Simulation summary

compound, case, theory, bond length Cl-B [Å], shortest hydrogen-bond length from H to its acceptor (accepted from N) [Å], height above the adsorbate-free surface's top heavy atom [Å]
β-Si₃N₄(101̄0) termination carrying 4.5 NH₂ + 4.5 NH per nm², "Cl atom (bonded to B; accepting 2 H bonds from N; one of 3 alike) of intact adsorbed BCl3, at a coverage of 0.76/nm²", r2SCAN+rVV10, 1.87, 2.43, 0.9